First-principles data

ZnWS4 [C2/c]
functional: TASK
remark: doubtful: the gap is so narrow that the bands may be inverted
me*: 0.24 m₀